DFT results

compound, system, theory, remark, infrared intensity per cell for polarization perpendicular to the surface [km/mol]
otherwise H-covered Si(111), "band of the antisymmetric Si-H stretch of SiH3 bonded to Si (2 modes per cell) at the reacting site after the step SiH4(g) → SiH3* + H* (at two neighbouring top atoms (bare Si and bare Si)), 1.2 nm² cell", DFT-PBEsol, not checked against measurements; the product may have lower forms, 0.1
"SiO₂ (amorphous, surface OH: 4.1 nm⁻²)", "band of the bend of OH bonded to Si (the lower in wavenumber of 2 such; one mode per cell) at the reacting site after the step O-H* + SiMe3(NMe2) → O-SiMe2(NMe2)* + CH4, 1.5 nm² per periodic cell", DFT-PBEsol, "not checked against measurements; one small patch, and a learned potential made the glass; the product may have lower forms", 14